r2SCAN meta-GGA gives V3H4 (space group Fd-3m) a calculated band-gap energy of 0.00 eV.
r²SCAN+U gives CuNiMnO4 (space group Imma, no. 74) a calculated Kane energy parameter of the lowest vertical band-to-band transition of 0.14 eV, a calculated absorption onset relative to the band gap of 0.11 eV, a Δn at 589 nm of 0.444 and a real part of the complex refractive index at 589 nm of 2.82.
r2SCAN meta-GGA gives AcNiZn2 (space group Cmcm, no. 63) a shear elastic modulus of 29 GPa and a modulus of elasticity in tension of 78 GPa.
r2SCAN meta-GGA predicts that MgCd2Te3 (space group Imm2) has a formation enthalpy of -0.73 eV atom⁻¹.
r2SCAN meta-GGA predicts that Ti8ON3 (space group P2/m, no. 10) (spin-orbit: if heavy) has a logarithmic average phonon frequency ω_log in r2SCAN, including any spin-orbit correction of 33.3 meV and a r2SCAN λ⟨ω²⟩ with spin-orbit correction where applied of 537 meV².
r²SCAN+U predicts that Rb2CoCl5 (space group P4/mmm, no. 123) has a formation enthalpy of -1.52 eV atom⁻¹.
r²SCAN+U predicts that Ba2Cu(PO4)2 (space group C2/m, no. 12) has a shear elastic modulus of 27 GPa and a modulus of elasticity in tension of 72 GPa.
HSE06, on the structure from r²SCAN+U gives Li4CoMn3(PO4)4 (space group Pm) a high-frequency dielectric constant of 2.83.
Boltzmann equation in PET-MAD, on a structure that the potential relaxed and DFT didn't predicts that In3AlO6 (space group R-3) (temperature: 300) has an isotropic average of the lattice thermal conductivity κl at room temperature from MLP-based BTE calculations of 13.04 W m-1 K-1, a largest principal value of the lattice thermal conductivity tensor at room temperature (machine learning interatomic potential, phonon BTE) of 14.10 W m-1 K-1, a smallest principal value of the MLIP-based BTE lattice thermal conductivity tensor at room temperature of 10.93 W m-1 K-1, a κL anisotropy (max/min) at room temperature from the phonon BTE with an ML potential of 1.29, a mean phonon thermal conductivity κph at room temperature for isotopically pure material (Boltzmann transport, machine-learned force field) of 13.05 W m-1 K-1 and an average phonon linewidth as a percentage of frequency at room temperature from a BTE calculation with a machine learning potential (MLP) of 1.59 %.
r2SCAN meta-GGA gives TmCuMo2O8 (space group C2/c, no. 15) a crystallographic density Dx of 6.77 g/cm³ and an energy relative to competing phases of 5 meV/atom.
r²SCAN+rVV10 predicts that ScTeS (space group Cmcm, no. 63) (remark: metallic, and in good metals electrons carry most of the heat) has a charge-carrier thermal conductivity LσT at room temperature calculated with r²SCAN of 20.00 W m-1 K-1, a Debye velocity vD of 2.55 km/s, a highest acoustic velocity v_max over all propagation directions of 5.82 km/s, a minimum sound velocity over all directions of 1.64 km/s, an acoustic impedance Z (polycrystal) of 19.8 MRayl and a Cahill–Watson–Pohl κL,min at room temperature of 0.56 W m-1 K-1.
r²SCAN, from the Fermi surface predicts that Ti4CdC3 (space group P6_3/mmc, no. 194) has an average plasma frequency of 3.22 eV.
r2SCAN meta-GGA gives the (331) facet of La2Rh6B (space group Fm-3m, no. 225) a surface energy per unit area of 1.69 J m-2.
Meep, on r²SCAN predicts that Cu2HgSnSe2S2 (space group C2) has a wire-grid polarizer extinction ratio at 365 nm of 14.7 dB and a WGP transmittance at 365 nm of 75 %.
r²SCAN+rVV10 gives TaRhGa (space group P6_3/mmc, no. 194) a crystallographic density Dx of 13.12 g/cm³, an energy relative to competing phases of 42 meV/atom, a cohesion energy of 6.30 eV atom⁻¹ and a DOS at the Fermi level of 0.54 per eV per atom.
r2SCAN meta-GGA gives Pr3Pd7As4 (space group C2/m, no. 12) a bulk modulus of 120 GPa.
r2SCAN meta-GGA gives ordered Sr0.2Ca0.8O (space group C2/m, no. 12) a crystallographic density Dx of 3.77 g/cm³, an energy relative to competing phases of 21 meV/atom and a cohesion energy of 5.58 eV atom⁻¹.
r2SCAN meta-GGA predicts that inverse spinel NiFe2O4 (space group Imma, no. 74) has a largest local moment of 3.82 μ_B, a magnetization of 0.33 T and a ferromagnetic stabilization energy relative to the lowest competing magnetic order of -299 meV per magnetic atom. As measured, NiFe2O4 (inverse spinel, Fd-3m) has an ordered moment of 4.73 μB (for Fe, octahedral B site, neutron diffraction). As measured, NiFe2O4 (spinel, Fd-3m) has a saturation magnetisation of 0.339 T (290 K).
r²SCAN+rVV10 gives chalcopyrite ZnGeP2 (space group I-42d) a shear elastic modulus of 55 GPa and a modulus of elasticity in tension of 137 GPa.
r2SCAN meta-GGA gives Sc2Se2S (space group Fddd, no. 70) a V/N of 23.2 A^3/atom.
r²SCAN+U predicts that Y5Mo2O12 (space group C2, no. 5) (remark: without scattering by spins) has an a-axis lattice thermal conductivity κ_lat at room temperature (r2SCAN+U, phonon BTE) of 2.23 W m-1 K-1, a lattice contribution to the thermal conductivity along b at room temperature (Peierls–Boltzmann equation, r2SCAN with a Hubbard U correction) of 1.74 W m-1 K-1, a r²SCAN+U Boltzmann transport lattice thermal conductivity κ_lat along [001] at room temperature of 1.92 W m-1 K-1, a r2SCAN+U Boltzmann-transport lattice thermal conductivity κl along the highest-κ direction at room temperature of 2.23 W m-1 K-1 and an average κL at room temperature without isotope scattering (r2SCAN+U, phonon BTE) of 1.96 W m-1 K-1.
r²SCAN+rVV10 gives the (121) facet of olivine-type Ca2GeS4 a surface energy per unit area of 0.66 J m-2.
r²SCAN+rVV10 predicts that LiY3Te4 (space group I4/mmm) has a calculated band-gap energy of 0.00 eV.
r2SCAN meta-GGA predicts that Ho2V2C3 (space group C2/m, no. 12) has a shear elastic modulus of 101 GPa and a modulus of elasticity in tension of 247 GPa.
r²SCAN+U gives SrMgFe(PO4)2 (space group P-1, no. 2) a net magnetic moment μ of 0.00 μ_B/atom.
r2SCAN meta-GGA gives the (01-15) facet of Ag3Se4Cl (space group R3m, no. 160) a surface energy per unit area of 0.15 J m-2.
HSE06 hybrid DFT gives Sc2SiTe (space group I41/amd) a net magnetic moment μ of 0.00 μ_B/atom.
r²SCAN, for the best-conducting or the mean polarisation predicts that CrB-type SrSi (space group Cmcm, no. 63) (remark: above a zero of ε1 at 0.70 eV that is too damped to count) has a lowest plasmon energy for the electric field along the most conductive direction or averaged over directions of 12.08 eV.
r2SCAN meta-GGA gives hcp Pd (space group P63/mmc) a shear elastic modulus of 51 GPa and a modulus of elasticity in tension of 141 GPa. In the lab, Pd (Fm-3m) shows a shear modulus of 50 GPa and a Young's modulus of 121 GPa.
strained cells' stresses (r²SCAN+U) predicts that NaGaW2O8 (space group C2/c) (temperature: 900, bands: hse06, carriers: electrons, doping: 19) has a longitudinal elastic constant supplied to AMSET of 206 GPa.
r2SCAN meta-GGA predicts that BiAsO4 (space group I4_1/a, no. 88) has a κph,a (300 K, r2SCAN BTE) of 2.92 W m-1 K-1, a κph(300 K) parallel to b from the Peierls–Boltzmann equation at the r²SCAN level of 2.92 W m-1 K-1, a phonon thermal conductivity along the c axis at room temperature from r2SCAN Boltzmann transport calculations of 1.96 W m-1 K-1, a phonon mean free path at 50% cumulative lattice thermal conductivity at room temperature (BTE, r2SCAN) of 5.6 nm, an isotope-pure κph at room temperature, averaged over directions (BTE, r2SCAN) of 2.60 W m-1 K-1 and a τ_4ph⁻¹/τ_tot⁻¹ for heat-carrying modes (r2SCAN-BTE, T = 300 K) of 10.8 %.
optB86b-vdW gives MgAl2Ge2 (space group P-3m1, no. 164) a V/N of 19.8 A^3/atom.